Calculated properties

orthorhombic ordered Zn2Ga0.5Al0.5 (space group Pmmm) was studied in DFT (r2SCAN), where its quadrupole coupling size (Al) equals 1.90 MHz and its highest NQR line (Al) equals 0.563 MHz.

Within DFT (r2SCAN), orthorhombic CaAuInAl (space group Cmc21) is found to have a quadrupole coupling size (In) of 70.6 MHz, a highest NQR line (In) of 11.4 MHz, a field gradient Vzz (Al) of 1.79 ×10²¹ V/m², a field gradient's asymmetry (Al) of 0.31, a quadrupole coupling size (Al) of 6.36 MHz and a highest NQR line (Al) of 1.87 MHz.

Within DFT (r2SCAN), orthorhombic Pd3InSb2 (space group Cmcm) is found to have a quadrupole coupling size (Sb) of 29.4 MHz and a highest NQR line (Sb) of 8.12 MHz.

Within DFT (r2SCAN), monoclinic bismuth oxysulfide (space group C2/c) is found to have a quadrupole coupling size (O) of 3.15 MHz, a highest NQR line (O) of 0.874 MHz, a field gradient Vzz (S) of 4.10 ×10²¹ V/m², a field gradient's asymmetry (S) of 0.01, a quadrupole coupling size (S) of 6.87 MHz and a highest NQR line (S) of 3.44 MHz.

La2Ru2CP2 (space group C2/m) was studied in DFT (r2SCAN), where its quadrupole coupling size (Ru) equals 27.7 MHz, its highest NQR line (Ru) equals 8.13 MHz, its field gradient Vzz (C) equals -2.64 ×10²¹ V/m², its field gradient's asymmetry (C) equals 0.05, its field gradient Vzz (P) equals -2.64 ×10²¹ V/m² and its field gradient's asymmetry (P) equals 0.98.

Within r²SCAN+rVV10, triclinic ZnGaAlTe3Se (space group P1) is found to have a quadrupole coupling size (Ga) of 2.28 MHz, a highest NQR line (Ga) of 1.23 MHz, a field gradient Vzz (Al) of -0.29 ×10²¹ V/m², a field gradient's asymmetry (Al) of 0.58, a quadrupole coupling size (Al) of 1.02 MHz and a highest NQR line (Al) of 0.288 MHz.

Ca2PdZn2P3 (space group P63/mmc) was studied in DFT (r2SCAN), where its quadrupole coupling size (Zn) equals 2.74 MHz and its highest NQR line (Zn) equals 0.822 MHz.

hexagonal ordered V2In0.5Al0.5N (space group P-6m2) was studied in DFT (r2SCAN), where its quadrupole coupling size (Al) equals 13.8 MHz, its highest NQR line (Al) equals 4.13 MHz, its field gradient Vzz (N) equals 0.27 ×10²¹ V/m², its field gradient's asymmetry (N) equals 0.47, its quadrupole coupling size (N) equals 0.135 MHz and its highest NQR line (N) equals 0.117 MHz.

BaAu2BiSb (space group P4/nmm) was studied in r²SCAN+rVV10, where its quadrupole coupling size (Bi) equals 513 MHz, its highest NQR line (Bi) equals 85.5 MHz, its field gradient Vzz (Sb) equals 2.39 ×10²¹ V/m², its field gradient's asymmetry (Sb) equals 0.00, its quadrupole coupling size (Sb) equals 31.3 MHz and its highest NQR line (Sb) equals 9.40 MHz.

hexagonal LaPd3Au2 (space group P6/mmm) was studied in DFT (r2SCAN), where its quadrupole coupling size (Pd) equals 144 MHz and its highest NQR line (Pd) equals 39.2 MHz.

Within DFT (r2SCAN), rhombohedral GdGaF6 (space group R-3) is found to have a quadrupole coupling size (Ga) of 1.32 MHz, a highest NQR line (Ga) of 0.658 MHz, a field gradient Vzz (F) of 9.54 ×10²¹ V/m² and a field gradient's asymmetry (F) of 0.11.

Within r²SCAN+U, rhombohedral ZnTiW(PO4)3 (space group R3c) is found to have a quadrupole coupling size (Ti) of 2.15 MHz, a highest NQR line (Ti) of 0.461 MHz, a field gradient Vzz (W) of 5.21 ×10²¹ V/m², a field gradient's asymmetry (W) of 0.00, a field gradient Vzz (P) of -1.97 ×10²¹ V/m² and a field gradient's asymmetry (P) of 0.98.

Within DFT (r2SCAN), hexagonal LaCuSi (space group P-6m2) is found to have a quadrupole coupling size (Cu) of 52.3 MHz, a highest NQR line (Cu) of 26.1 MHz, a field gradient Vzz (Si) of -0.19 ×10²¹ V/m² and a field gradient's asymmetry (Si) of 0.00.

tetragonal Sc5Mg2RuRh2 (space group P4/mbm) was studied in DFT (r2SCAN), where its quadrupole coupling size (Ru) equals 101 MHz, its highest NQR line (Ru) equals 30.4 MHz, its field gradient Vzz (Rh) equals -1.31 ×10²¹ V/m² and its field gradient's asymmetry (Rh) equals 0.38.

monoclinic C8H2Br4S2 (space group C2/c) was studied in r²SCAN+rVV10, where its quadrupole coupling size (S) equals 30.1 MHz and its highest NQR line (S) equals 16.1 MHz.

tetragonal Hf2TiSi2 (space group P4/mbm) was studied in DFT (r2SCAN), where its quadrupole coupling size (Ti) equals 1.73 MHz, its highest NQR line (Ti) equals 0.371 MHz, its field gradient Vzz (Si) equals 2.01 ×10²¹ V/m² and its field gradient's asymmetry (Si) equals 0.13.